CoPt₃(110) surface (space group Pmmm, no. 47), 4.4 Å film
functional: DFT (PBEsol)
remark: doubtful
density of states within about 0.2 eV of the Fermi level: 1.479 states/eV per atom
spin polarisation near the Fermi level: -31.13 %

IrNiSn₄(101) surface (space group P4/mmm, no. 123), 3.6 Å film
functional: DFT (PBEsol)
remark: doubtful
density of states within about 0.2 eV of the Fermi level: 0.678 states/eV per atom

MgTiAu4 (space group P4/mmm)
functional: MGGAC
density of states within about 0.2 eV of the Fermi level: 0.693 states/eV per atom

TiTaAl, (101̄0)-oriented film, about 8 Å thick, with Cd for the outermost Al
functional: mBEEF
density of states within about 0.2 eV of the Fermi level: 0.935 states/eV per atom

dizirconium carbide (Zr₂C) (space group R3̄m, no. 166)
functional: r2SCAN+rVV10
density of states within about 0.2 eV of the Fermi level: 0.547 states/eV per atom
mean Fermi velocity: 3.950 10⁵ m/s

RhCu₃(100) surface (space group I4/mmm, no. 139), 5.5 Å film
functional: r2SCAN meta-GGA
density of states within about 0.2 eV of the Fermi level: 1.023 states/eV per atom

SrCuMnTe₃(010) surface (space group P2₁/m, no. 11), 6.2 Å film
functional: r2SCAN+rVV10
density of states within about 0.2 eV of the Fermi level: 0.234 states/eV per atom
spin polarisation near the Fermi level: 94.27 %
largest spin moment on one atom: 4.337 μB

TiSi (space group Cmcm)
functional: r2SCAN meta-GGA
density of states within about 0.2 eV of the Fermi level: 0.353 states/eV per atom
mean Fermi velocity: 3.419 10⁵ m/s

Fe6Ga2Al (space group C2/m), (100) surface, 5.9 Å film
functional: r2SCAN+rVV10
density of states within about 0.2 eV of the Fermi level: 0.519 states/eV per atom
spin polarisation near the Fermi level: -26.75 %
largest spin moment on one atom: 3.164 μB

lithium ozonide (LiO₃) (space group Imm2, no. 44), (100)-oriented surface, 6.8 Å film
functional: DFT-LDA
density of states within about 0.2 eV of the Fermi level: 0.402 states/eV per atom

La₃IrSn₃Ge₂(101̄0) surface (space group P6̄2m, no. 189), 13.2 Å film
functional: mBEEF
remark: doubtful: the cells may differ in a second way, such as a distortion that only some of them made, so their differences needn't come from the stated change
density of states within about 0.2 eV of the Fermi level: 0.417 states/eV per atom

V₅Mo₄Rh(101) surface (space group P4/mmm, no. 123), 11.9 Å film
functional: DFT (PBEsol)
density of states within about 0.2 eV of the Fermi level: 1.020 states/eV per atom

Pt₂Ag₃, (110)-oriented film, about 9 Å thick ({210} on the underlying cubic axes), with Au for the outermost Ag
functional: N12
density of states within about 0.2 eV of the Fermi level: 0.572 states/eV per atom

ScZrSe(110) surface (space group P4/nmm, no. 129), 10.7 Å film
functional: DFT (PBEsol)
density of states within about 0.2 eV of the Fermi level: 0.902 states/eV per atom

YHf₄Ru₅(110) surface (space group P4/mmm, no. 123), 9.1 Å film
functional: HSE03
density of states within about 0.2 eV of the Fermi level: 0.578 states/eV per atom

Sc₂GeTe(112̄0) surface (space group R3m, no. 160), 9.9 Å film
functional: DFT (PBEsol)
density of states within about 0.2 eV of the Fermi level: 0.516 states/eV per atom

Hf₂Zn₃ (space group Cmcm, no. 63)
functional: r2SCAN+SOC
density of states within about 0.2 eV of the Fermi level: 0.674 states/eV per atom

MgScGa(101̄0) surface (space group P6̄2m, no. 189), 18.1 Å film
functional: HSE06 hybrid DFT
density of states within about 0.2 eV of the Fermi level: 0.351 states/eV per atom

MgLaPdSi₂(100) surface (space group I4̄m2, no. 119), 8.3 Å film
functional: r2SCAN meta-GGA
density of states within about 0.2 eV of the Fermi level: 0.506 states/eV per atom

ScRuNiZn(110) surface (space group F4̄3m, no. 216), 6.4 Å film
functional: r2SCAN meta-GGA
density of states within about 0.2 eV of the Fermi level: 0.835 states/eV per atom

Co2Pt2NiAl, (110) film, about 8 Å thick
functional: HSE06 hybrid DFT
density of states within about 0.2 eV of the Fermi level: 0.280 states/eV per atom
spin polarisation near the Fermi level: -17.78 %
largest spin moment on one atom: 2.522 μB

Ta₃Mo₂Rh, (010)-oriented film, about 13 Å thick ({110} on the underlying cubic axes), with Cr for the outermost Mo
functional: r2SCAN meta-GGA
density of states within about 0.2 eV of the Fermi level: 0.633 states/eV per atom
spin polarisation near the Fermi level: -26.90 %
largest spin moment on one atom: 2.284 μB

CsCl-type VRu(110) surface, 8.4 Å film
functional: r2SCAN+SOC
density of states within about 0.2 eV of the Fermi level: 0.956 states/eV per atom

YbPb₃, (111)-oriented film, about 8 Å thick, with In for the outermost Pb
functional: DFT (PBEsol)
remark: doubtful: the average over energy may be far from the value at the Fermi level itself, and can even change the other way
density of states within about 0.2 eV of the Fermi level: 1.183 states/eV per atom

V5Al (space group Cmmm), (100) surface, 8.6 Å film
functional: HSE12s
density of states within about 0.2 eV of the Fermi level: 0.866 states/eV per atom

V₇Ru (space group I4/mmm, no. 139)
functional: HSE06 hybrid DFT
density of states within about 0.2 eV of the Fermi level: 0.843 states/eV per atom

Zr6VGa2 (space group P-62m), (10-10) surface, 19.6 Å film
functional: DFT (PBEsol)
density of states within about 0.2 eV of the Fermi level: 1.071 states/eV per atom

Ti₂TaMo₂(0001) surface (space group R3̄m, no. 166), 13.9 Å film
functional: r2SCAN+SOC
density of states within about 0.2 eV of the Fermi level: 1.159 states/eV per atom

Hf₃MnIr₂ (space group P4/mmm, no. 123)
functional: mBEEF
density of states within about 0.2 eV of the Fermi level: 0.405 states/eV per atom

UCuGa(101̄0) surface (space group P6₃/mmc, no. 194), 15.8 Å film
functional: DFT (PBEsol)
density of states within about 0.2 eV of the Fermi level: 1.598 states/eV per atom
spin polarisation near the Fermi level: 41.67 %
largest spin moment on one atom: 1.898 μB

Zr₂AlSi₂(100) surface (space group Immm, no. 71), 3.9 Å film
functional: r2SCAN+SOC
density of states within about 0.2 eV of the Fermi level: 0.727 states/eV per atom

Ti₆TaCo₅(001) surface (space group Immm, no. 71), 12.6 Å film
functional: DFT (PBEsol)
density of states within about 0.2 eV of the Fermi level: 1.019 states/eV per atom
largest spin moment on one atom: 0.000 μB